{"formula": "Ag1 Mg1 Sb1", "sg": "F-43m", "xc": "r2SCAN+rVV10", "formation energy [eV per atom]": -0.3}
{"formula": "Br2 I1 Mn1 Rb1", "sg": "P2₁/m", "xc": "r2SCAN+U+rVV10", "hole mass (along a) [m_e]": 2.2, "hole mass (normal to the ab plane) [m_e]": 6.8, "hole mass (along b) [m_e]": 7.8}
{"formula": "Ca1 In1 Y1", "sg": "P3m1", "xc": "DFT (r2SCAN)", "states at the Fermi level [per eV per atom]": 0.19}
{"formula": "In3 La2 Zn1", "sg": "Fmmm", "xc": "DFT (r2SCAN)", "mean Bader charge (La) [e]": 1.33, "mean Bader charge (Zn) [e]": -0.45, "mean Bader charge (In) [e]": -0.74}
{"formula": "Ir1 Ru1", "sg": "Pmmn", "xc": "DFT (r2SCAN)", "states at the Fermi level per eV per atom of its element (Ru 4d)": 0.86, "states at the Fermi level per eV per atom of its element (Ir 5d)": 0.74}
{"formula": "SrCaNi2P2", "sg": "P-3m1", "xc": "DFT (r2SCAN)", "states at the Fermi level per eV per atom of its element (Sr 4d)": 0.25, "states at the Fermi level per eV per atom of its element (Ca 3d)": 0.23, "states at the Fermi level per eV per atom of its element (Ni 3d)": 1.07, "states at the Fermi level per eV per atom of its element (P 3p)": 0.56}
{"formula": "C14H4N4O2S2", "sg": "P21/c", "xc": "r2SCAN+rVV10", "electron density of states mass [m_e]": 6.8, "effective density of conduction states at 300 K [per cm³]": 4.4e+20, "distance to the next conduction band [eV]": 0.00, "hole mass [m_e]": 4.1, "hole density of states mass [m_e]": 3.9, "effective density of valence states at 300 K [per cm³]": 2e+20}
{"formula": "Bi12 La1 Rh4", "sg": "Im-3", "xc": "r2SCAN+rVV10", "states at the Fermi level [per eV per atom]": 0.56}
{"formula": "ZrNiP", "sg": "P63/mmc", "xc": "DFT (r2SCAN)", "formation energy [eV per atom]": -1.3}
{"formula": "C₁₁H₉N₃O₄", "sg": "P2₁/m", "xc": "r2SCAN+rVV10", "electron mass (along c) [m_e]": 2.5, "electron mass (along b) [m_e]": 8.6}
{"formula": "B2 Bi1 Fe1 O6", "sg": "R-3", "xc": "r2SCAN+U", "field gradient Vzz (Bi) [×10²¹ V/m²]": -9.89, "field gradient's asymmetry (Bi)": 0.01, "quadrupole coupling size (Bi) [MHz]": 101, "highest NQR line (Bi) [MHz]": 16.8, "field gradient Vzz (Fe) [×10²¹ V/m²]": -0.70, "field gradient's asymmetry (Fe)": 0.04}
{"formula": "Cs2KAs", "sg": "P63/mmc", "xc": "r2SCAN+rVV10", "calculated least direct gap [eV]": 0.58}
{"formula": "Am3 Na1 O14 Sb2 Ti2", "sg": "C2/m", "xc": "hybrid DFT (HSE06)", "calculated least direct gap [eV]": 2.28}
{"formula": "V10Ga6N", "sg": "P-31m", "xc": "DFT (r2SCAN)", "mean Bader basin volume (V) [Å³]": 11.2, "mean Bader basin volume (Ga) [Å³]": 17.0, "mean Bader basin volume (N) [Å³]": 10.1}
{"formula": "Cr1 H6 Na3", "sg": "R-3", "xc": "DFT (r2SCAN)", "net magnetic moment [μB per atom]": 0.3}
{"formula": "CsK2OsO4", "sg": "I-4m2", "xc": "DFT (r2SCAN)", "electrons per atom (filled shells, Cs 5p)": 5.9, "band centre from the valence band top (filled shells, Cs 5p) [eV]": -8.28, "electrons per atom (filled shells, K 3p)": 6.0, "band centre from the valence band top (filled shells, K 3p) [eV]": -14.23, "electrons per atom (filled shells, Os 5d)": 5.4, "band centre from the valence band top (filled shells, Os 5d) [eV]": -4.63}